DFT results

[r2SCAN+rVV10] Si (110) [Fd-3m]/AgGaS2 (110) [I-42d] junction (remark: this method missed its lab check): valence offset (film less substrate) = 0.86 eV, conduction offset (film less substrate) = 0.02 eV